| compound | space group | functional | remark | result |
|---|---|---|---|---|
| Ca2AgAuP2 | P-6m2, No. 187 | r²SCAN | metallic, and in good metals electrons carry most of the heat | bulk over shear modulus 1.89; longitudinal sound speed 4.57 km/s; transverse sound speed 2.55 km/s; mean sound speed 2.83 km/s; Debye temperature 307 K; minimum lattice thermal conductivity 0.71 W/(m K) |
| C20H12FIO2S | P-1 | r2SCAN+rVV10 | - | quadrupole coupling size (I) 1809 MHz; highest NQR line (I) 543 MHz; field gradient Vzz (F) 27.2 ×10²¹ V/m²; field gradient's asymmetry (F) 0.21 |
| Tl3Bi2MnTe6 | C2/m, No. 12 | r2SCAN+rVV10 | - | nearest neighbours (Mn–Te) 2.89 Å; nearest neighbours (Bi–Te) 3.12 Å; nearest neighbours (Tl–Te) 3.29 Å |
| HfNiRuZn | Pmmm | r²SCAN | - | colour CIELAB (L*) 80; colour CIELAB (a*) -1; colour CIELAB (b*) 6; colour CIELAB (C*) 6 |
| CaBi2O(BO3)2 | Pnma, No. 62 | r2SCAN+rVV10 | - | hole mass (along a) 0.53 m_e; hole mass (along b) 1.1 m_e; hole mass (along c) 1.7 m_e |
| Ba2AuIn12 | P4/nbm | r²SCAN | - | states at Fermi level with spin-orbit coupling 0.33 per eV per atom |
| RhPdAuBi | F-43m, No. 216 | r²SCAN | - | permittivity at 633 nm (ε1) -2.9; permittivity at 633 nm (ε2) 19 |
| Y3CuGa3 | C2/m | r²SCAN | - | states at the Fermi level per eV per atom of its element (Y 4d) 0.67; states at the Fermi level per eV per atom of its element (Cu 3d) 0.11; states at the Fermi level per eV per atom of its element (Ga 4s) 0.016; states at the Fermi level per eV per atom of its element (Ga 4p) 0.28 |
| Hf4InC2Te | P-6m2, No. 187 | r²SCAN | - | electrons per atom (filled shells, Hf 5d) 3.0; electrons per atom (filled shells, In 5s) 1.2; band centre from the Fermi level (filled shells, In 5s) -5.45 eV; electrons per atom (filled shells, In 5p) 2.2; band centre from the Fermi level (filled shells, In 5p) -2.47 eV; electrons per atom (filled shells, C 2p) 3.3 |
| Na9AcSi4S12 | C2, No. 5 | r²SCAN | - | nearest neighbours (Si–S) 2.11 Å; nearest neighbours (Na–S) 2.79 Å; nearest neighbours (Ac–S) 2.99 Å |
| EuV2Al20 | Fd-3m, No. 227 | r²SCAN | metallic, and in good metals electrons carry most of the heat | bulk over shear modulus 1.42; longitudinal sound speed 7.35 km/s; transverse sound speed 4.43 km/s; mean sound speed 4.90 km/s; Debye temperature 574 K; minimum lattice thermal conductivity 1.4 W/(m K) |
| MnRu5 | P-62m, No. 189 | r²SCAN | - | largest spin moment within a sphere 3.09 μB |
| CeRhSi | Pnma, No. 62 | HSE06 | - | sizes of the largest moments within atomic spheres (Ce) 0.95 μB |
| V8C3N2 | C2/m | r²SCAN | - | states at the Fermi level per eV per atom of its element (V 3d) 1.00; states at the Fermi level per eV per atom of its element (C 2p) 0.060; states at the Fermi level per eV per atom of its element (N 2p) 0.065 |
| BaLaPd10 | Pmmm | r²SCAN | - | shear modulus 43.1 GPa; Young's modulus 116 GPa; Poisson ratio 0.34; density 9.82 g/cm³; hydrostatic bulk modulus 122 GPa; universal anisotropy index 0.15 |
| Rb2Tl2CdBr6 | C2/m, No. 12 | r2SCAN+rVV10 | - | band centre from the valence band top (filled shells, Cd 4d) -7.40 eV; electrons per atom (filled shells, Br 4p) 5.6; band centre from the valence band top (filled shells, Br 4p) -1.52 eV |
| C8H12Cl2N6O4 | C2/c, No. 15 | r²SCAN | - | r2SCAN gap without the coupling 1.70 eV |
| C18H13ClN2O2 | P-1, No. 2 | r2SCAN+rVV10 | - | computed band gap 1.9 eV |
| AgBiS2 | R-3m | r²SCAN | - | mean Bader charge (Ag) 0.50 e; mean Bader charge (Bi) 1.33 e; mean Bader charge (S) -0.91 e |
| La2Pd2SbP | P-6m2, No. 187 | r²SCAN | - | absorption of a small sphere in water (400 to 700 nm) 14 μm²/μm³; absorption of a small sphere in water (700 to 1350 nm) 2.4 μm²/μm³ |
| Ti6IrTe2 | P-62m, No. 189 | r²SCAN | - | unscreened plasma energy of free electrons 2.81 eV; least unscreened plasma energy over polarisations 1.72 eV; lowest plasmon 17.67 eV; plasmonic quality −ε1/ε2 at 633 nm 0.11; sunlight absorbed by an opaque piece 42 %; daylight through a 10 nm film 23 % |
| Li2CaSiSe4 | I-42m, No. 121 | r²SCAN | - | electrons per atom (filled shells, Si 3p) 2.3; electrons per atom (filled shells, Se 4p) 5.0; band centre from the valence band top (filled shells, Se 4p) -2.25 eV |
| Mn5Fe5C4 | P1, No. 1 | r²SCAN | - | resistivity times mean free path along worst axis 24.8 ×10⁻¹⁶ Ω m²; spin polarisation of current 37 % |
| RbHS2O7 | P21/c, No. 14 | r²SCAN | - | quadrupole coupling size (H) 0.154 MHz; highest NQR line (H) 0.123 MHz |